Calculated properties

Within PET-OMAD-S (machine-learned potential), Li (space group Im-3m) (started as I-43d) is found to have an E − E_bcc of 0.00 meV atom⁻¹.